Compound, Space group, System, Method, Volume per atom [Å^3/atom]
ordered Ta0.5Nb0.5MoAl6, #47, (001) in-plane biaxial strain of -1.5%, r2SCAN, 14.9